Nb2Ga3 (P4/m) was studied in r²SCAN, where its net moment equals 0.00 μB/atom.
PbIn2S4 (Pnma) was studied in r2SCAN's bands fitted to HSE06's (with spin-orbit coupling), where its band gap of the bands used, in HSE06 with spin-orbit coupling equals 2.01 eV.
CIF3 (Cmce) was studied in HSE06+D3, where its net moment equals 0.00 μB/atom.
Bi3AsTe6 (R3m) was studied in r2SCAN+rVV10, where its energy of formation equals -0.18 eV/atom.